Computed values

At the r²SCAN-D4//rev-vdW-DF2 level, the sublimation Zn4(OCH2tBu)4(Et)4(s) → Zn4(OCH2tBu)4(Et)4(g) (crystal of discrete molecules packed in P42/n, 2 f.u. in the primitive cell) (remark: the same calculation in rev-vdW-DF2 missed its lab check on differences between like compounds) shows a static energy of sublimation ΔE_sub, phonons and molecular vibrations excluded of 153.8 kJ mol⁻¹, an enthalpy of sublimation at 298 K of 152.0 kJ mol⁻¹ and a D4 London dispersion contribution to the sublimation energy (no vibrations) of 113.3 kJ mol⁻¹. At the r²SCAN-D4//rev-vdW-DF2 level, solid Ga(C8H20N3)Cl2 (C8H20N3 has SMILES CN(C)CC[N-]CCN(C)C) (disordered molecular crystal modeled as ordered, space group P21/c, 4 formula units in the primitive cell) (remark: the same calculation in rev-vdW-DF2 missed its lab check on differences between like compounds) shows a static energy of sublimation ΔE_sub, phonons and molecular vibrations excluded of 97.1 kJ mol⁻¹, a sublimation enthalpy at 298 K from the static energy with a −2RT correction of 92.2 kJ mol⁻¹ and a D4 London dispersion contribution to the sublimation energy (no vibrations) of 57.8 kJ mol⁻¹. At the r²SCAN-D4//rev-vdW-DF2 level, solid Zr(acac)3(OiPr) (molecular crystal, space group Pna21, 4 formula units per primitive cell) (remark: the same calculation in rev-vdW-DF2 missed its lab check on differences between like compounds) shows a static energy of sublimation ΔE_sub, phonons and molecular vibrations excluded of 137.9 kJ mol⁻¹, a sublimation enthalpy at 298 K from the static energy with a −2RT correction of 133.0 kJ mol⁻¹ and a D4 London dispersion contribution to the sublimation energy (no vibrations) of 88.3 kJ mol⁻¹. According to r²SCAN+rVV10//rev-vdW-DF2, solid Ga(C9H19N2)2Cl (C9H19N2 has SMILES CCC(=NC(C)C)[N-]C(C)C) (molecular solid, space group: C2/c, formula units per primitive cell: 2, packing: hypothetical, from the Al analog) (remark: the same calculation in rev-vdW-DF2 missed its lab check on differences between like compounds) has a static energy of sublimation ΔE_sub, phonons and molecular vibrations excluded of 139.0 kJ mol⁻¹ and a sublimation enthalpy at 298 K from the static energy with a −2RT correction of 134.0 kJ mol⁻¹. At the r²SCAN+rVV10//rev-vdW-DF2 level, solid Ga(py)Br3 (crystal of discrete molecules packed in P21/c, 4 f.u. in the primitive cell) (remark: the same calculation in rev-vdW-DF2 missed its lab check on differences between like compounds) shows a static energy of sublimation ΔE_sub, phonons and molecular vibrations excluded of 116.7 kJ mol⁻¹ and a sublimation enthalpy at 298 K from the static energy with a −2RT correction of 111.8 kJ mol⁻¹. At the rev-vdW-DF2 level, solid Ga(C3H9OP)Cl3 (C3H9OP has SMILES CP(C)(C)=O) (molecular crystal, space group Cc, 2 formula units per primitive cell) (remark: this method missed its lab check on differences between like compounds; this functional's sublimation energies depend on the pseudopotentials) shows a static energy of sublimation ΔE_sub, phonons and molecular vibrations excluded of 123.1 kJ mol⁻¹, an enthalpy of sublimation at 298 K of 119.0 kJ mol⁻¹, an energy cost of breaking up the lattice into free molecules without geometry relaxation of 147.1 kJ mol⁻¹ and a conformational energy change from the in-crystal to the relaxed gas-phase geometry of -24.0 kJ mol⁻¹. According to r²SCAN-D4//rev-vdW-DF2, solid Pb(C6H12NS2)2 (C6H12NS2 has SMILES CCN(C(=S)[S-])C(C)C) (crystal of discrete molecules packed in C2/c, 2 f.u. in the primitive cell) (remark: the same calculation in rev-vdW-DF2 missed its lab check on differences between like compounds) has a static energy of sublimation ΔE_sub, phonons and molecular vibrations excluded of 155.0 kJ mol⁻¹, a sublimation enthalpy at 298 K from the static energy with a −2RT correction of 150.1 kJ mol⁻¹ and a D4 London dispersion contribution to the sublimation energy (no vibrations) of 89.3 kJ mol⁻¹. According to rev-vdW-DF2, solid Ir(C5H7O3)3 (C5H7O3 has SMILES COC(=O)C=C(C)[O-]) (molecular crystal, space group P-1, 2 formula units per primitive cell, hypothetical packing copied from the Al analogue) (remark: this method missed its lab check on differences between like compounds; this functional's sublimation energies depend on the pseudopotentials) has a static energy of sublimation ΔE_sub, phonons and molecular vibrations excluded of 141.1 kJ mol⁻¹, a sublimation enthalpy at 298 K from the static energy with a −2RT correction of 136.2 kJ mol⁻¹, an energy cost of breaking up the lattice into free molecules without geometry relaxation of 150.5 kJ mol⁻¹ and a conformational energy change from the in-crystal to the relaxed gas-phase geometry of -9.3 kJ mol⁻¹. At the PBE0-D4//rev-vdW-DF2 level, solid Ru(C4H6)(CO)3 (C4H6 has SMILES C=CC=C) (molecular crystal, space group Pnma, 4 formula units per primitive cell, hypothetical packing copied from the Fe analogue) (remark: the same calculation in rev-vdW-DF2 missed its lab check on differences between like compounds) shows a static energy of sublimation ΔE_sub, phonons and molecular vibrations excluded of 65.3 kJ mol⁻¹, an enthalpy of sublimation at 298 K of 59.9 kJ mol⁻¹ and a D4 London dispersion contribution to the sublimation energy (no vibrations) of 69.2 kJ mol⁻¹. At the rev-vdW-DF2 level, solid Ti(C5Me5)(C5H12NO)(Me)2 (C5H12NO has SMILES CN([O-])C(C)(C)C) (molecular crystal, space group P21/c, 4 formula units per primitive cell) (remark: this method missed its lab check on differences between like compounds; this functional's sublimation energies depend on the pseudopotentials) shows a static energy of sublimation ΔE_sub, phonons and molecular vibrations excluded of 119.4 kJ mol⁻¹, a sublimation enthalpy at 298 K from the static energy with a −2RT correction of 114.5 kJ mol⁻¹, an energy cost of breaking up the lattice into free molecules without geometry relaxation of 124.5 kJ mol⁻¹ and a conformational energy change from the in-crystal to the relaxed gas-phase geometry of -5.0 kJ mol⁻¹. At the r²SCAN+rVV10//rev-vdW-DF2 level, the sublimation 1/2 Zn2(C8H18NO)2(Et)2(s) → ZnC10H23NO(g) (C8H18NO has SMILES CC(CN(C)C)C(C)(C)[O-]) (crystal of discrete molecules packed in P21/c, 2 f.u. in the primitive cell) (remark: the same calculation in rev-vdW-DF2 missed its lab check on differences between like compounds) shows a static energy of sublimation ΔE_sub, phonons and molecular vibrations excluded of 166.9 kJ mol⁻¹ and an enthalpy of sublimation at 298 K of 163.0 kJ mol⁻¹. According to rev-vdW-DF2, the sublimation Rh2(C3H3N2)2(CO)4(s) → Rh2(C3H3N2)2(CO)4(g) (C3H3N2 has SMILES c1cn[n-]c1) (molecular crystal, space group Pnma, 4 formula units per primitive cell) (remark: this method missed its lab check on differences between like compounds; this functional's sublimation energies depend on the pseudopotentials) has a static energy of sublimation ΔE_sub, phonons and molecular vibrations excluded of 105.4 kJ mol⁻¹, a sublimation enthalpy at 298 K from the static energy with a −2RT correction of 100.4 kJ mol⁻¹, an energy cost of breaking up the lattice into free molecules without geometry relaxation of 108.8 kJ mol⁻¹ and a conformational energy change from the in-crystal to the relaxed gas-phase geometry of -3.4 kJ mol⁻¹. According to PBE0-D4//rev-vdW-DF2, solid C12H28O4Si (SMILES CC(C)O[Si](OC(C)C)(OC(C)C)OC(C)C) (crystal of discrete molecules packed in I41/a, 2 f.u. in the primitive cell) (remark: the same calculation in rev-vdW-DF2 missed its lab check on differences between like compounds) has a static energy of sublimation ΔE_sub, phonons and molecular vibrations excluded of 90.9 kJ mol⁻¹, an enthalpy of sublimation at 298 K of 86.4 kJ mol⁻¹ and a D4 London dispersion contribution to the sublimation energy (no vibrations) of 105.4 kJ mol⁻¹. According to rev-vdW-DF2, solid Au(PF3)Cl (molecular crystal, space group Pnma, 4 formula units per primitive cell) (remark: this method missed its lab check on differences between like compounds; this functional's sublimation energies depend on the pseudopotentials) has a static energy of sublimation ΔE_sub, phonons and molecular vibrations excluded of 78.5 kJ mol⁻¹, an enthalpy of sublimation at 298 K of 73.7 kJ mol⁻¹, an energy cost of breaking up the lattice into free molecules without geometry relaxation of 85.2 kJ mol⁻¹ and a conformational energy change from the in-crystal to the relaxed gas-phase geometry of -6.8 kJ mol⁻¹. According to r²SCAN-D4//rev-vdW-DF2, solid Ga(NMe3)H3 (molecular crystal, space group R3) (remark: the same calculation in rev-vdW-DF2 missed its lab check on differences between like compounds) has a static energy of sublimation ΔE_sub, phonons and molecular vibrations excluded of 64.5 kJ mol⁻¹, an enthalpy of sublimation at 298 K of 59.5 kJ mol⁻¹ and a D4 London dispersion contribution to the sublimation energy (no vibrations) of 30.5 kJ mol⁻¹. At the r²SCAN+rVV10//rev-vdW-DF2 level, solid Ta(NEt2)5 (molecular crystal, space group P1, 3 formula units per primitive cell, hypothetical packing copied from the Nb analogue) (remark: the same calculation in rev-vdW-DF2 missed its lab check on differences between like compounds) shows a static energy of sublimation ΔE_sub, phonons and molecular vibrations excluded of 145.1 kJ mol⁻¹ and a sublimation enthalpy at 298 K from the static energy with a −2RT correction of 140.1 kJ mol⁻¹.